formula & symmetry & method & E_form [eV atom⁻¹] \\
\hline
Mo8Nb2Ta & C2/m & r2SCAN & -0.11 \\